First-principles data

ZrIrSi [Pnma] was studied in LDA, where its DOS within ~0.4 eV of E<sub>F</sub> equals 0.541 states/eV per atom. Within PBEsol, InAl<sub>3</sub>NSb<sub>3</sub> [Pmm2] is found to have a heat of formation of -0.04 eV atom⁻¹. AgZnIn<sub>2</sub> [R-3m] ((0001) biaxial strain, ε = +2.4%) was studied in LDA, where its calculated E<sub>gap</sub> equals 0.00 eV. Zr<sub>2</sub>PdSi<sub>2</sub> [Immm] was studied in MS1, where its DOS within ~0.2 eV of E<sub>F</sub> equals 0.571 states/eV per atom.